Calculations on a recoiling N atom in BN [F-43m] (bonded to 4 B, 184-atom cell at 0 K, kicked along [0.32 -0.48 1], 26° from pointing at a bonded neighbour, on a line that passes 0.6 Å from the N atom 4.4 Å ahead, one trajectory after a recoil of 56.3 eV) with r²SCAN molecular dynamics yield a PE at 25.66 fs, referenced to the perfect lattice of 44.05 eV, a PE at 39.68 fs, referenced to the perfect lattice of 40.33 eV, a PE at 58.62 fs, referenced to the perfect lattice of 33.25 eV, a PE at 87.2 fs, referenced to the perfect lattice of 32.68 eV and a PE at 130.89 fs, referenced to the perfect lattice of 32.55 eV.
Calculations on the Mo recoil in MoS2 (2H polytype, 6-fold S-coordinated, 150-atom supercell at 0 K, r2SCAN+rVV10 lattice constants, recoil along [1 -0.71 -0.29 -0.73], 24° from the nearest bond direction, impact parameter 1.0 Å to the S atom 2.2 Å ahead, single trajectory at a 20.6 eV recoil) with PBEsol on r²SCAN geometries (remark: not checked against measurements) yield a highest potential energy of any trajectory frame, referenced to the ideal crystal of 15.86 eV.
Calculations on the In recoil in InGaAs2 (single 10.9 eV PKA trajectory in CuAu-ordered zinc blende, 144-atom cell, T = 0 K, struck atom bonded to 4 As, kick [1 0.68 -0.52] at 62° from the nearest bond, line passing 1.3 Å from the As atom 4.7 Å ahead) with RPBE on r²SCAN geometries (remark: not checked against measurements) yield a highest potential energy of any trajectory frame, referenced to the ideal crystal of 7.25 eV.
Calculations on the O recoil in InGaZnO4 (layered structure with Ga/Zn ordering, lattice parameters b < a < c, bonded to 2 Ga and 2 Zn, 182-atom cell, 0 K, knock-on direction [-0.03 -1 -0.16], 44° away from the nearest bond direction, path passing 0.7 Å from the Ga atom 3.9 Å ahead, one trajectory after a 17.2 eV recoil) with HSE06 on r²SCAN geometries (remark: not checked against measurements; may be off, as a trajectory didn't conserve energy well; may depend on the k-points and the cell's size) yield a highest potential energy of any trajectory frame, referenced to the ideal crystal of 13.22 eV.
Calculations on the P recoil in GaP [F-43m] (single 20.6 eV recoil along [-0.2 -1 -0.57] in a 144-atom cell at 0 K, 4-fold Ga coordination, launched 29° from the vector to a bonded neighbour, initial line of flight passing 1.1 Å from the Ga atom 2.1 Å ahead) with r²SCAN molecular dynamics (remark: may be off, as a trajectory didn't conserve energy well) yield a PE at 38.06 fs, referenced to the perfect lattice of 11.15 eV, a PE at 58.69 fs, referenced to the perfect lattice of 11.64 eV, a PE at 85.79 fs, referenced to the perfect lattice of 14.41 eV, a PE at 130.67 fs, referenced to the perfect lattice of 16.14 eV, a PE at 192.72 fs, referenced to the perfect lattice of 15.54 eV and a PE at 289.4 fs, referenced to the perfect lattice of 11.19 eV.
With PBEsol on r²SCAN geometries, we obtain for the Te recoil in Sb2Te3 (tetradymite structure, site with 3 Sb neighbours, 140 atoms, T = 0 K, r2SCAN+rVV10 lattice, knock-on along [-0.48 1 -0.52 -0.01] at 46° to the closest bond direction, path passing 0.2 Å from the Te atom 4.3 Å ahead, one run, E_PKA = 14.3 eV) (remark: not checked against measurements) a highest potential energy of any trajectory frame, referenced to the ideal crystal of 8.72 eV.
With r²SCAN molecular dynamics, we obtain for the F recoil in AlF3 (176-atom α-AlF3 supercell at 0 K, 2-fold Al-coordinated recoil atom, direction ≈ [10-10] + 3°, 49° to the nearest bond, b = 0.3 Å for the F atom 5.0 Å ahead, one trajectory, T_recoil = 29.7 eV) a PE at 340.71 fs, referenced to the perfect lattice of 10.98 eV.